First-principles data

Formula & Space group & System & Theory & Remark & Result & observed \\
\hline
Cd3MnTe4 & I-42m & - & r²SCAN, with PBEsol+U's ε∞ & - & highest vibration at Γ, with the longitudinal shift 193 cm⁻¹; static birefringence 0 & - \\
D019 Ti3Ga & P63/mmc & - & r2SCAN & - & ratio of the second-greatest to the greatest of the three principal plasma energies 0.60; share of sunlight that a flat surface absorbs 41 %; transmittance of daylight through a film 10 nm thick 21 %; plasmonic quality −ε1/ε2 at 633 nm 0.00; reflectance at 633 nm 54 %; contrast of the reflectance between polarisations at 633 nm 1 points & - \\
SrSmCoO4 & I4mm & - & r²SCAN+U & - & density 7.04 g/cm³; energy above competing phases 0 meV/atom & - \\
CaLu2O4 & #63 & - & r2SCAN & - & density 8.08 g/cm³; energy above competing phases 44 meV/atom; cohesive energy 6.79 eV/atom & CaLu2O4 (CaFe2O4 type, Pnma): density = 8.09 g/cm³ (single crystal, X-ray diffraction) \\
BaCaBr4 & P2/c & - & a thermal average over PBEsol's bands (fitted to HSE06's, with spin-orbit coupling) & - & holes' conductivity mass on HSE06's bands 2.564 mₑ & - \\
Ag2BiCuSe4 & #82 & - & r2SCAN & - & redness a* less yellowness b* 19.8 & - \\
Li2Ni3AlO6 & #5 & - & r²SCAN+U & - & energy of formation -1.92 eV/atom & - \\
V6SiAs & #200 & - & r2SCAN & - & shear modulus 97 GPa; Young's modulus 251 GPa & - \\
Cu2CdSnTe2S2 & #5 & - & r²SCAN+rVV10 & - & volume 25.0 Å³/atom & - \\
Cu2MgSiTe4 & #121 & - & DD-RSH-CAM with spin-orbit coupling & - & theoretical band gap 1.59 eV & - \\
lithium niobate-type ZnGeO3 & - & - & HSE06 & - & theoretical band gap 3.78 eV & - \\
Ag2ZnSiTe4 & I-4 & - & HSE06 & - & theoretical least direct gap 1.52 eV; theoretical band gap with spin-orbit coupling 1.30 eV & - \\
LiRuIn2 & #225 & - & r²SCAN+rVV10 & - & energy of formation -0.21 eV/atom & - \\
rock-salt MnO & Fm-3m & temperature: 300 & HSE06 & - & share of the heat-carrying phonons' scattering that is by four-phonon collisions at 300 K by the Boltzmann equation in HSE06 20.2 %; free path beyond which half of the heat is carried at 300 K by the Boltzmann equation in HSE06 52.3 nm & - \\
DyCl3 & #12 & - & HSE06 & 4f levels left out & theoretical least direct gap 6.09 eV & - \\
Tl2O3 & #167 & - & HSE06 & - & net moment 0.00 μB/atom & - \\